HSE06 on r2SCAN+rVV10 geometries predicts that perovskite BaTiO3 with 2 Ba replaced by Ca in a supercell of 8 formula units (single quasirandom configuration, fully relaxed at zero pressure) (remark: not checked against measurements; the perovskite cell's tilts and polarity may come from its cation order) has an energy measured from the phase-separated perovskites 0.75 BaTiO3 + 0.25 CaTiO3 of 91.7 meV per formula unit.